Simulation summary

At the r²SCAN+rVV10 level, Ag1 Pd1 Th4 (space group I422) shows a formation energy of -0.3 eV per atom.
According to r2SCAN, a (211)-oriented Cd1 Po1 surface (space group F-43m) has a surface energy of 0.3 J/m².
According to r2SCAN, Nd1 Pt2 Si2 (space group P4/nmm) has a volume of 18 Å³ per atom.
At the r2SCAN level, Ni1 S4 Y5 (space group I4/m) shows a volume of 21 Å³ per atom.
At the r²SCAN, against HSE06's band edges level, Tc on Si's site in 4H-SiC (space group P63mc) shows a defect's donor level, below the conduction-band bottom of 1.31 eV, a defect's acceptor level, above the valence-band top of 2.52 eV and a defect's deepest level, from the nearer band edge of 1.31 eV.
At the r2SCAN level, Cr1 Nb1 Si1 (space group P-62m) shows a calculated band gap of 0.0 eV.
At the HSEsol level, In1 Nb1 O3 (space group R-3) shows a volume of 17 Å³ per atom.
At the r2SCAN level, Ca3 N2 (space group Ia-3) (spin-unpolarized) shows a density of 2.66 g/cm³ and a cohesive energy of 4.13 eV/atom. Experimentally, Ca3 N2 (cubic, Ia-3) has a density of 2.63 g/cm³ (X-ray).
According to r2SCAN, Be3 Te4 Zn1 (space group P-43m) has a formation energy of -0.5 eV per atom.
According to r²SCAN+rVV10, smirnite (Bi2O2(TeO3)) has a depth of the self-trapped hole's level of 0.93 eV and a hole self-trapping energy of 0.30 eV.
According to r²SCAN+rVV10, Cu1 Nb3 O8 (space group C2/m) has a density of 3.99 g/cm³, an energy above competing phases of 185 meV/atom and a cohesive energy of 6.36 eV/atom.
According to PBEsol, Fe2 Si3 (space group P-3m1) has a volume of 12 Å³ per atom.
According to r2SCAN, Br1 Ga1 O3 Sr2 (space group P4/nmm) has a bulk modulus of 43 GPa.
According to r²SCAN+U, Mg1 O10 V4 (space group P-1) has a formation energy of -2.5 eV per atom.
At the r²SCAN+U level, a (201)-oriented Cr7 Nd8 O24 Ru1 surface (space group P-1) shows a surface energy of 1.6 J/m².
At the r²SCAN, for its lowest face level, B2 Mn5 Si1 (space group I4/mcm) shows a surface energy of 2.12 J/m² and a work function of 4.60 eV.
According to PBEsol, Hf2 Te1 (space group C2/m) has a volume of 23 Å³ per atom.
According to r2SCAN, Pt9 Sb1 Zn2 (space group P4/mmm) has a bulk modulus of 227 GPa.
At the PBEsol level, a (013)-oriented Hf1 N2 Ti3 surface (space group Amm2) shows a surface energy of 2.5 J/m².
According to RPA on RPBE's orbitals, for r²SCAN's lowest face, B6 Y1 (space group Pm-3m) has a surface energy by the RPA of 1.56 J/m².
At the r²SCAN+rVV10 level, As1 Te3 Y4 (space group R-3m) shows a net magnetic moment of 0.0 μB per atom.
According to r²SCAN+rVV10, a (10-1)-oriented O6 Sc5 surface (space group C2/m) has a work function of 2.2 eV.
According to r2SCAN, Hf1 N6 Ta3 (space group P21/m) has a shear modulus of 150 GPa and a Young's modulus of 386 GPa.
According to r²SCAN+rVV10, a (001)-oriented As1 Te4 Y5 surface (space group I4/mmm) has a surface energy of 0.4 J/m².